In2Ga4TeS3Se2 in Cm by PET-OMat-S+D3(BJ) (machine-learned potential) => G_VRH 14.65 GPa, isotropic Young's modulus in the Voigt–Reuss–Hill (VRH) scheme 36.19 GPa, highest Γ-point phonon frequency of the simulation cell 320.0 cm^-1, energy relative to the composition-weighted average of InGa2Te2Se and InGa2S2Se in their Cm forms 8.926 meV atom⁻¹, Poisson's ratio (Hill) 0.235
Cr3Co5 in Cmmm by PET-OMat-S (machine-learned potential) => G_VRH 130.2 GPa, isotropic Young's modulus in the Voigt–Reuss–Hill (VRH) scheme 325.1 GPa, Poisson's ratio (Hill) 0.249, polycrystalline longitudinal elastic wave velocity vl 6.666 km s⁻¹, polycrystalline transverse sound velocity 3.854 km s⁻¹, Debye temperature from elastic wave velocities 578.5 K
YbNi2As2 in Fmmm by MACE-MPA-0 (machine-learned potential) => G_VRH 44.73 GPa, isotropic Young's modulus in the Voigt–Reuss–Hill (VRH) scheme 117.2 GPa, elastic constant C11 177.9 GPa, elastic constant C12 34.46 GPa, elastic constant C13 80.99 GPa, elastic constant C33 188.3 GPa
GaYb in Pm-3m by GGA-PBEsol => G_VRH 32.02 GPa, isotropic Young's modulus in the Voigt–Reuss–Hill (VRH) scheme 78.23 GPa, elastic constant C44 54.16 GPa, polycrystalline transverse sound velocity 1.859 km s⁻¹, Debye temperature from elastic wave velocities 219.4 K
Ni8Ru in I4/mmm by MACE-MPA-0 (machine-learned potential) => G_VRH 97.89 GPa, isotropic Young's modulus in the Voigt–Reuss–Hill (VRH) scheme 255.0 GPa, elastic constant C11 369.3 GPa, elastic constant C12 101.6 GPa, elastic constant C13 173.9 GPa, elastic constant C33 300.2 GPa
Ca2Cu4Ga3Si in P-4m2 by PET-OMAD-S (machine-learned potential) => G_VRH 26.56 GPa, isotropic Young's modulus in the Voigt–Reuss–Hill (VRH) scheme 71.54 GPa, elastic constant C11 116.2 GPa, elastic constant C12 41.37 GPa, elastic constant C13 69.06 GPa, elastic constant C33 115.5 GPa
C3FeLa3 in Cmcm by PET-OMat-S (machine-learned potential) => G_VRH 31.70 GPa, isotropic Young's modulus in the Voigt–Reuss–Hill (VRH) scheme 84.10 GPa, Poisson's ratio (Hill) 0.327, polycrystalline longitudinal elastic wave velocity vl 4.344 km s⁻¹, polycrystalline transverse sound velocity 2.205 km s⁻¹, Debye temperature from elastic wave velocities 278.2 K
AgSn4 in P4/nbm by PET-MAD-S 1.6 (machine-learned potential) => G_VRH 10.27 GPa, isotropic Young's modulus in the Voigt–Reuss–Hill (VRH) scheme 28.82 GPa, elastic constant C11 73.22 GPa, elastic constant C12 48.14 GPa, elastic constant C13 44.23 GPa, elastic constant C33 48.50 GPa
Co7CuNi2 in P3m1 by MACE-MPA-0 (machine-learned potential) => G_VRH 87.36 GPa, isotropic Young's modulus in the Voigt–Reuss–Hill (VRH) scheme 227.6 GPa, elastic constant C11 328.2 GPa, elastic constant C12 151.5 GPa, elastic constant C13 102.7 GPa, elastic constant C33 360.9 GPa
CoCu8NiPt4 in P2/m by EAM (force field) => G_VRH 45.74 GPa, isotropic Young's modulus in the Voigt–Reuss–Hill (VRH) scheme 124.5 GPa, highest Γ-point phonon frequency of the simulation cell 279.6 cm^-1, energy relative to the composition-weighted average of Pt2NiCu4 and Pt2CoCu4 in their R-3m forms 0.091 meV atom⁻¹, Poisson's ratio (Hill) 0.361, polycrystalline longitudinal elastic wave velocity vl 3.938 km s⁻¹
Ni4RhTa in F-43m by MACE-MPA-0 (machine-learned potential) => G_VRH 111.5 GPa, isotropic Young's modulus in the Voigt–Reuss–Hill (VRH) scheme 292.0 GPa, elastic constant C11 395.6 GPa, elastic constant C12 184.0 GPa, elastic constant C44 115.5 GPa, Poisson's ratio (Hill) 0.309
Cl5CuLi4 in R3m by PET-OMat-S+D3(BJ) (machine-learned potential) => G_VRH 8.79 GPa, isotropic Young's modulus in the Voigt–Reuss–Hill (VRH) scheme 24.26 GPa, elastic constant C11 49.66 GPa, elastic constant C12 29.02 GPa, elastic constant C13 23.61 GPa, elastic constant C33 50.17 GPa